Simulation summary

formula & symmetry & case & theory & surface energy [J/m2] \\
\hline
orthorhombic HfZrO₄ (010) & Cmmm, orthorhombic & 6.9 Å thick film & MACE-MPA-0 (machine-learned potential) & 0.64 \\
rhombohedral LiCoOSe (112̄0) & R3m, rhombohedral & 6.3 Å thick film & DFT (PBEsol) & 0.79 \\
orthorhombic Co₉Cu (010) & Amm2, orthorhombic & 6.3 Å thick film & DFT (PBE) & 2.56 \\
tetragonal AgCuIn₂S₄ (100) & I4̄, tetragonal & 5.6 Å thick film & MACE-MPA-0 (machine-learned potential) & 0.68 \\